We ran DFT-r2SCAN on PdTe5 (space group P-3m1, #164) and found that its mean surface energy of the equilibrium shape is 0.15 J/m², its share of the equilibrium shape on its main form of face is 49 %, its flatness of the equilibrium shape is 1.356, its elongation of the equilibrium shape is 1, its sphericity of the equilibrium shape is 0.89 and its formation energy of a 5 nm particle is -0.063 eV per atom. We ran DFT-r2SCAN on Y5BeS4 (space group I4/m) and found that its shear modulus is 56 GPa and its Young's modulus is 139 GPa. When MgZn7O8 (space group Cm, #8) is calculated with DFT-r2SCAN, the bulk modulus is 147 GPa. We ran r2SCAN+rVV10 on CrTaSe5 (space group P21/m, #11) and found that its density is 6.91 g/cm³, its energy above competing phases is -6 meV/atom, its cohesive energy is 4.40 eV/atom and its states at Fermi level is 0.19 per eV per atom. When HfTaN2 (space group Pbcm) is calculated with DFT-r2SCAN, the density is 14.53 g/cm³, the energy above competing phases is 102 meV/atom, the cohesive energy is 7.51 eV/atom and the states at Fermi level is 0.28 per eV per atom. We ran DFT-PBEsol on the (10-10) surface of Ta4AlC3 (space group P63/mmc) and found that its surface energy is 2.4 J/m2. When Co7Ga3 (space group C2/m, #12) is calculated with DFT-r2SCAN, the largest atomic moment is 2.19 μB, the magnetisation is 1.09 T, the size of the spin polarisation at Fermi level is 32 % and the lead of parallel spins over the best other order is 35 meV per magnetic atom. When rhombohedral bismuth(III) telluride (space group R-3m, #166) is calculated with the single-layer tool (HSE06, on r2SCAN+rVV10's structure), the band gap of a free layer in HSE06 is 1.49 eV.